DFT results

[SevenNet-l3i5 (machine-learned potential)] Cu2Pt3 in R-3m: formation energy = -0.1 eV per atom
[DFT (PBEsol)] CrPt5As in P4/mmm: formation energy = -0.2 eV per atom
[r²SCAN+rVV10] C4Ge3Si5Sn2 in R3m: formation energy = 0.4 eV per atom
[DFT (r2SCAN)] AlCo2GaMn2Ti2 in P-4m2 (remark: doubtful): formation energy = -0.4 eV per atom
[hybrid DFT (HSE06)] CuGaY in C2/m: formation energy = -0.6 eV per atom
[DFT (LDA)] Co2Ga2Se5 in P-3m1 (remark: doubtful): formation energy = -0.3 eV per atom
[DFT (r2SCAN)] MoN4Ti3 in R-3m: formation energy = -1.5 eV per atom
[SevenNet-0 (machine-learned potential)] Be3Mg4S6Se in R3m: formation energy = -1.1 eV per atom